Compound & Space group & Case & Theory & Remark & Heat of formation [eV per atom] & measured \\
\hline
ordered Mn$_2$RuSi$_{0.75}$Ge$_{0.25}$ & P$\bar{4}$3m & - & rev-vdW-DF2 & doubtful: it includes the strain energy of another functional's geometry & -0.31 & - \\
Cs$_2$Pt$_3$S$_2$Se$_2$ & Fmm2 & - & MACE-MPA-0+D3(BJ) (machine-learned potential) & - & -0.72 & - \\
ordered BiTa$_{1.5}$Nb$_{0.5}$Ge$_2$Sb & I4mm & - & r2SCAN meta-GGA & doubtful: it includes the strain energy of another functional's geometry & -0.11 & - \\
ordered Mg$_{0.125}$Cd$_{0.875}$S$_{0.5}$Te$_{0.25}$Se$_{0.25}$ & Pm & - & DFT (PBEsol) & - & -0.60 & - \\
WTiSi$_2$ & P$\bar{6}$m2 & - & DFT (PBE) & - & -0.27 & - \\
Li4Ta3NbO12 & R3 & - & DFT (PBEsol) & - & -2.75 & - \\
Al4AsP2Sb & Amm2 & - & DFT (PBEsol) & - & -0.38 & - \\
ZnCd$_2$Ga$_2$GeO$_8$ & Cm & - & DFT (PBE) & - & -1.45 & - \\
Hf$_2$Ti$_2$C$_3$N & R$\bar{3}$m & - & DFT (PBEsol) & - & -1.19 & - \\
ordered Hf$_{0.75}$Zr$_{0.25}$O$_2$ & P2$_1$ & - & DFT (PBEsol) & - & -3.65 & - \\
HfPtS4 & - & sheet & DFT (PBEsol) & - & -0.98 & - \\
HfNb$_3$Ti$_2$C$_6$ & C2/m & - & PET-OMat-S (machine-learned potential) & - & -0.74 & - \\
Cu$_{4}$O$_{10}$SSe & Cm & - & DFT (PBE) & - & -0.72 & - \\
Sn$_2$Ge$_5$C & Pm & - & DFT (PBEsol) & - & 0.53 & - \\
LuScGeSiO$_7$ & P1 & - & DFT (PBEsol) & - & -2.97 & - \\
NbWTe3Se & - & two-dimensional structure & DFT (PBEsol) & - & -0.33 & - \\
calcium magnesium silicide & Pnma & - & PET-OMAD-S (machine-learned potential) & - & -0.47 & - \\
Y2InAlO6 & R3 & - & DFT (PBEsol) & - & -2.99 & - \\
LiGaTaS$_4$ & Imma & - & MACE-MPA-0 (machine-learned potential) & - & -0.91 & - \\
TiO2(B) & C2/m & - & DFT (PBEsol) & doubtful: it includes the strain energy of another functional's geometry & -3.14 & TiO2 (phase not stated): formation enthalpy = -945.4 kJ/mol \\
La$_2$ScS$_3$ & Immm & - & SevenNet-l3i5 (machine-learned potential) & - & -2.03 & - \\
Hg2Mg5ZnS4Se4 & Imm2 & - & MACE-MPA-0 (machine-learned potential) & - & -0.95 & - \\
NaBiSO & I4$_1$md & - & DFT (PBE) & - & -0.91 & - \\
Ti$_4$AlSi$_4$Ge$_3$ & C2 & - & DFT (PBEsol) & - & -0.55 & - \\
ordered Al$_{0.125}$In$_{0.625}$Ga$_{0.25}$Te$_{0.375}$Se$_{0.625}$ & Pm & - & MACE-MPA-0+D3(BJ) (machine-learned potential) & - & -0.42 & - \\
ordered W$_{0.25}$Mo$_{0.75}$TeS$_{0.25}$Se$_{0.75}$ & Pm & - & rev-vdW-DF2 & - & -0.45 & - \\
bismuth monobromide & C2/m & - & PBE+D3(BJ) & - & -0.61 & - \\
Hf3Zr2S10 & C2/m & sheet, 1 layer & vdW-DF-C09 & doubtful: it includes the strain energy of another functional's geometry & -1.74 & - \\
GaAl$_2$ & C2/m & - & DFT (PBE) & - & 0.03 & - \\
Co$_2$Ni$_3$CuAl$_6$ & Pmm2 & - & DFT (PBEsol) & - & -0.59 & - \\
ZnCd3O4 & Pm-3m & - & DFT (PBE) & - & -1.02 & - \\
ordered Al$_{0.375}$Ga$_{0.625}$As & Cm & - & DFT-LDA & - & -0.39 & - \\